Computed values

According to ωB97X-D3(BJ), the gas-phase protolysis RuHCl3 + H2 → RuH2Cl2 + HCl has a H-H distance (reacting bond in the second reactant) of 0.76 Å and a H-H Mayer bond order (reacting bond in the second reactant) of 1.00.
At the ωB97X-D3(BJ) level, the protonolysis reaction SiHCl3(g) + CH3SH(g) → SiCl3SCH3(g) + H2(g) shows a H-H distance (new bond in the second product) of 0.76 Å and a H-H Mayer bond order (new bond in the second product) of 1.00.
At the ωB97X-D3(BJ) level, the reactant complex of the gas-phase protolysis SiH(N(CH3)2)(OH)2 + H2O → Si(N(CH3)2)(OH)3 + H2 (spin-zero state) shows a H-H distance (bond that the reaction forms) of 3.93 Å and a H-H Mayer bond order (bond that the reaction forms) of 0.00.
At the ωB97X-D3(BJ) level, the activated complex in the gas-phase protolytic reaction between AlH(CH3)2 and PH3 that yields Al(CH3)2(PH2) and H2 (on the singlet potential energy surface) shows a H-H distance (forming bond) of 1.13 Å and a H-H Mayer bond order (forming bond) of 0.30.